First-principles data

clean Ge(001)-(2×1), neutral Te atom on Ge's site, slab model with a 1.28 nm² lateral cell by HSE06-D3(BJ)//r2SCAN+rVV10 (remark: r2SCAN+rVV10 missed its lab check; may include the trapping of the dopant's carrier) → segregation energy to the 2nd atomic layer from the 9th (negative = energetically favored) -1.85 eV, segregation energy from the ninth to the third atomic layer (under a dimer row), negative if favourable -1.21 eV
Si(001)-(2×1):H at an in-plane strain of −1.5%, neutral S atom on Si's site, slab model with a 2.29 nm² lateral cell by RPBE//r2SCAN+rVV10 (remark: r2SCAN+rVV10 missed its lab check; the dopant has lost some of that site's bonds) → segregation energy to the 2nd atomic layer from the 9th (negative = energetically favored) -0.14 eV
H-covered diamond(001)-2×1, neutral S atom on C's site, 1.01 nm² cell by HSE06-D3(BJ)//r2SCAN+rVV10 (remark: r2SCAN+rVV10 missed its lab check; a carrier lies partly on the slab's underside; its electronic state is in doubt; the dopant has lost some of that site's bonds) → segregation energy to the 2nd atomic layer from the 9th (negative = energetically favored) -5.21 eV, segregation energy from the ninth to the third atomic layer (under a dimer row), negative if favourable -1.41 eV
clean Si(001)-2×1, with its top layer of As, neutral Sn atom on Si's site, 2.36 nm² cell by HSE06-D3(BJ)//r2SCAN+rVV10 (remark: r2SCAN+rVV10 missed its lab check) → segregation energy to the 2nd atomic layer from the 9th (negative = energetically favored) -0.47 eV, segregation energy to the 3rd atomic layer from the 9th, between the dimer rows (negative = energetically favored) -0.39 eV, ΔE<sub>seg</sub> (L9 → L4, trough site between dimer rows), <0 favourable -0.28 eV, E(layer 4, under a dimer row) − E(layer 9) 0.23 eV, E<sub>seg</sub>(9→6), negative = favourable -0.01 eV
clean Si(001)-(2×1), neutral Sb atom on Si's site, slab model with a 2.36 nm² lateral cell by HSE06-D3(BJ)//r2SCAN+rVV10 (remark: r2SCAN+rVV10 missed its lab check; its electronic state is in doubt; may include the trapping of the dopant's carrier; the reference's carrier lies at the surface, so it depends on that one's depth) → segregation energy to the 2nd atomic layer from the 9th (negative = energetically favored) -0.48 eV